First-principles data

Compound & Space group & Case & Method & Net spin on the atom (in its Voronoi cell) [electrons] \\
\hline
diamond cubic Si & Fd-3m & interstitial C next to interstitial N, charge 0, spin 1/2, about Cs symmetry, nucleus: Si with 4 Si at 2.33 to 2.36 Å, 5.14 Å from the atom with the most spin, mean of 2 alike & r2SCAN on HSE06 geometries & 0.016 \\